Ti3W3Al2C4 (P-3m1) by PET-MAD-S 1.6 (machine-learned potential) → lowest optical phonon at the zone centre (negative if imaginary) 55.48 cm⁻¹
B8 AlP, +0.5% (0001) biaxial strain by DFT-PBEsol → lowest optical phonon at the zone centre (negative if imaginary) 184.3 cm⁻¹
ScGaZnO4 (R3m), fixed InGaZnO4 cell by PET-MAD-S 1.6+D3(BJ) (machine-learned potential) → lowest optical phonon at the zone centre (negative if imaginary) 104.0 cm⁻¹
LiNbO3-type MgTiO3 by SevenNet-0+D3(BJ) (machine-learned potential) → lowest optical phonon at the zone centre (negative if imaginary) 221.6 cm⁻¹
LiCaSb (P4/nmm), +2% (001) biaxial strain by DFT-PBEsol → lowest optical phonon at the zone centre (negative if imaginary) 79.03 cm⁻¹
La2PtSiO6 (P4/mmm) by SevenNet-0 (machine-learned potential) → lowest optical phonon at the zone centre (negative if imaginary) -256.7 cm⁻¹
ordered AlSe0.5S0.5 (P-6m2) by PBE+D3(BJ) → lowest optical phonon at the zone centre (negative if imaginary) 24.46 cm⁻¹, mean electronic relative permittivity 6.350, long-wavelength refractive index (mean over directions) 2.520, birefringence (extraordinary less ordinary index) -0.336
WO3 (Pm-3m) by PET-OMAD-S (machine-learned potential) → lowest optical phonon at the zone centre (negative if imaginary) -192.9 cm⁻¹
BaCaO2 (P4/mmm) by MACE-MPA-0 (machine-learned potential) → lowest optical phonon at the zone centre (negative if imaginary) -178.7 cm⁻¹
HfSi (Cmmm) by PET-OMAD-S (machine-learned potential) → lowest optical phonon at the zone centre (negative if imaginary) 103.7 cm⁻¹
Ca2TiSnO6 (P4/mmm) by DFT-PBE → lowest optical phonon at the zone centre (negative if imaginary) -210.5 cm⁻¹, mean electronic relative permittivity 4.971, long-wavelength refractive index (mean over directions) 2.229, birefringence (extraordinary less ordinary index) 0.045
Ag2CuSn (P-6m2) by PET-MAD-S 1.6 (machine-learned potential) → lowest optical phonon at the zone centre (negative if imaginary) 42.57 cm⁻¹